Computed values

r2SCAN predicts that PtTi₃Si₄ (space group Pm) has a shortest distance from Ti to its first shell of neighbours of 2.499 Å and a longest distance from Ti to its first shell of neighbours of 2.783 Å. PBEsol predicts that Ti₃HfO₈ (space group Cm) has a shortest distance from Ti to its first shell of neighbours of 1.737 Å and a longest distance from Ti to its first shell of neighbours of 2.138 Å. LDA gives TiO₂-B a shortest distance from Ti to its first shell of neighbours of 1.758 Å and a longest distance from Ti to its first shell of neighbours of 2.102 Å. r2SCAN+D3(BJ) predicts that TiZrSe₄ (space group P2/m) has a shortest distance from Ti to its first shell of neighbours of 2.575 Å and a longest distance from Ti to its first shell of neighbours of 2.576 Å. r2SCAN gives HfTiTa2Si8 (space group Pm) a shortest distance from Ti to its first shell of neighbours of 2.574 Å and a longest distance from Ti to its first shell of neighbours of 2.842 Å. PBEsol gives SrTiO3 (space group P4mm) (at 3 GPa) (remark: doubtful) a shortest distance from Ti to its first shell of neighbours of 1.923 Å. PBEsol gives Nb₄Ti₄C₅ (space group Cm) a shortest distance from Ti to its first shell of neighbours of 2.095 Å and a longest distance from Ti to its first shell of neighbours of 2.139 Å.